DFT results

Formula	Space group	Case	Theory	Result
Bi₂TiO₅	Pnma	carriers: electrons	HSE06 with spin-orbit coupling where it matters, over all directions	electron effective mass 0.72 electron masses
Gd₃Y₁₃O₂₄	P1	-	HSE06, on the structure from r2SCAN	electronic permittivity 3.59
Na₅Ca₂N	P-3m1	-	r2SCAN+rVV10	volume 31.2 Å³ per atom
TlLaS₂	R-3m	-	r2SCAN+rVV10	formation energy -1.74 eV per atom
Hf₂Al₄C₅	R-3m	-	r2SCAN+D4	formation energy -0.54 eV per atom
Sc2Te2Se	R-3m	-	r2SCAN+rVV10	density 5.13 g/cm³; energy above competing phases 72 meV/atom; cohesive energy 4.78 eV/atom
CuBO₂	I-42d	-	r²SCAN	volume 8.0 Å³ per atom
calcite-type gallium orthoborate	-	-	HSE06	calculated least direct gap 6.21 eV
Cu2GaAlO4	C2/m	-	r²SCAN	density 5.74 g/cm³; energy above competing phases 8 meV/atom; cohesive energy 5.09 eV/atom
LiInSeS	F-43m	-	r2SCAN+rVV10	volume 19.9 Å³ per atom
RhCuAl₂	Fm-3m	-	r²SCAN	density 6.96 g/cm³; energy above competing phases 80 meV/atom; cohesive energy 4.80 eV/atom; states at Fermi level 0.33 per eV per atom
ordered Mg₀.₅Cd₀.₅O	R-3m	-	r²SCAN	bulk modulus 154 GPa
CdSbAs	Pna2₁	(100) facet	r²SCAN	ionization energy 4.70 eV
HfZrO4	Pmma	-	PBE0	calculated band gap 6.45 eV
YNb₃O₆	P6₃22	-	HSE06	magnetic moment 0.00 μB per atom
BaB₂C₈	Cc	-	HSE06	magnetic moment 0.00 μB per atom